DFT results

In2GaAs2Sb (11-20) surface (P3m1), slab thickness = 6.5 Å / PET-OMat-S (machine-learned potential) / surface energy per unit area 0.38 J/m2
rutile TiO2 (001) surface, slab thickness = 7.4 Å / DFT-PBE / surface energy per unit area 1.59 J/m2 [experimental value: TiO2 (rutile, P42/mnm): mean surface energy 2.2 J/m² (calorimetry)]
Nb2MnSi6 (niobium manganese silicide) (C222), (001) face, slab thickness = 6.5 Å / DFT-PBE / surface energy per unit area 1.95 J/m2
ordered PbSe0.8Te0.2 (100) surface (C2/m), slab thickness = 18.9 Å / DFT-PBEsol / surface energy per unit area 0.44 J/m2
hcp Ag (10-10) surface (P6_3/mmc), slab thickness = 7.5 Å / SCC-DFTB (tight binding) / surface energy per unit area 1.11 J/m2 [experimental value: Ag (Fm-3m): mean surface energy 1.14 J/m² (crystal-vapor)]
MnCoNi2 intermetallic (F-43m), (110) face, slab thickness = 5.9 Å / MEAM (force field) / surface energy per unit area 1.74 J/m2
chalcopyrite-type LiPN2 (110) surface, slab thickness = 4.8 Å / PBE+D3(BJ) (remark: doubtful: it includes the strain energy of another functional's geometry) / surface energy per unit area 2.31 J/m2
Pb2SnS2Se (11-20) surface (P3m1), slab thickness = 6.4 Å / DFT (LDA) (remark: doubtful: it includes the strain energy of another functional's geometry) / surface energy per unit area 0.53 J/m2